crystal; space group; system; functional; remark; result
IrTiO4 (1 1 0) surface; I41md; thickness t = 4.6 Å; r2SCAN; -; electronic density of states near the Fermi level (within about 0.2 eV) 0.813 states/eV per atom
Sn2Hf6Ge; -; (10-10)-oriented film, thickness: approx. 13 Å, indexing: ordered cell; r2SCAN; -; electronic density of states near the Fermi level (within about 0.2 eV) 0.701 states/eV per atom
Ag2RhMg6 (0001) surface; P-3m1; thickness t = 8.7 Å; WC; doubtful; electronic density of states near the Fermi level (within about 0.2 eV) 0.491 states/eV per atom
ZrPdAs2 (1 0 0) surface; P4/nmm; thickness t = 3.9 Å; r2SCAN+D3(BJ); doubtful; electronic density of states near the Fermi level (within about 0.2 eV) 0.344 states/eV per atom
BiIn2Sr; Pmmn; -; PBEsol; -; electronic density of states near the Fermi level (within about 0.2 eV) 0.322 states/eV per atom
MnNiSn; P63/mmc; (10-10) surface, 11.2 Å film; r2SCAN; -; "electronic density of states near the Fermi level (within about 0.2 eV) 0.572 states/eV per atom; degree of spin polarisation around EF -31.65 %; max. atomic spin moment ms 4.097 Bohr magnetons"
IrPd5; P-6m2; -; HSE06; -; electronic density of states near the Fermi level (within about 0.2 eV) 1.368 states/eV per atom
Zn4Sr2Ba (1 0 0) surface; Immm; thickness t = 8.8 Å; r2SCAN; -; electronic density of states near the Fermi level (within about 0.2 eV) 0.816 states/eV per atom
In4MgSr5; -; (110)-oriented film, ca. 9 Å thick, outermost indium exchanged for mercury; HSE06; doubtful; electronic density of states near the Fermi level (within about 0.2 eV) 0.591 states/eV per atom
PtTi2; -; (100)-oriented film, ca. 8 Å thick, outermost platinum exchanged for copper; HSE06; -; electronic density of states near the Fermi level (within about 0.2 eV) 0.744 states/eV per atom
InPd2Ti (10-10) surface; P63/mmc; thickness t = 3.8 Å; r2SCAN; -; electronic density of states near the Fermi level (within about 0.2 eV) 1.278 states/eV per atom
rock-salt gallium telluride (0 0 1) surface; Fm-3m; thickness t = 8.7 Å; r2SCAN; -; electronic density of states near the Fermi level (within about 0.2 eV) 0.372 states/eV per atom